DFT results

We ran r²SCAN molecular dynamics on one impact of a neutral 25 eV Xe atom on (100) face of Si₀.₅Ge₀.₅ with a dimer reconstruction of 2×1 periodicity and one chemisorbed chlorine per dimer atom (normal incidence, b(Cl) = 0.53 Å and b(Ge) = 1.22 Å, with Cl 2.0 Å above the top and Ge at it, T_s = 0 K) (remark: one trajectory, not a mean) and found that its smallest projectile–Cl internuclear distance during the collision is 2.03 Å, its smallest projectile–Ge internuclear distance during the collision is 2.80 Å, its smallest projectile–Si internuclear distance during the collision is 2.77 Å, its energy of the most energetic Si recoil in the target is 3.76 eV, its energy of the most energetic Ge recoil in the target is 12.34 eV and its energy of the most energetic Cl recoil in the target is 3.97 eV.